DFT results

Task: estimate the HSE06 result for the Ag_{Zn}-Mg_{Zn} complex in zinc monoxide (charge +1, spin 1, about C1 symmetry, nucleus: Ag with 4 O at 2.08 to 2.13 Å, part of the defect and with the most spin) (remark: transition-metal guests' couplings missed their lab check; the orbital term is left out, and may be large).
Answer: axial ¹⁰⁷Ag hyperfine coupling b (A∥ = a + 2b) -4.32 MHz

Q: What does r²SCAN+rVV10//rev-vdW-DF2 give for Al(CH3CH(CH2)CH3)3* → Al(CH3CH(CH2)CH3)2* + CH3CH(CH2)CH3* on the mixed Al/Sc-terminated (111) surface of Al3Sc with 5.4 I/nm² preadsorbed (2.03 nm² cell) (remark: the same calculation in rev-vdW-DF2 missed its lab check on clean surfaces' barriers; the saddle has no imaginary mode on a rigid slab; it binds differently on the clean surface)?
A: The energy of the transition state less that on the clean surface, both relative to the gas is 1.45 eV.